Sc-Ga compound ScGa₂ (space group No. 63) by DFT (r2SCAN) => DOS within ~0.2 eV of EF 0.532 states/eV per atom
Ag2Co8Ni (space group C2/m) by hybrid DFT (HSE06) => DOS within ~0.4 eV of EF 0.324 states/eV per atom, spin polarization P close to the Fermi level -36.38 %, largest local spin magnetic moment μ_spin 2.146 Bohr magnetons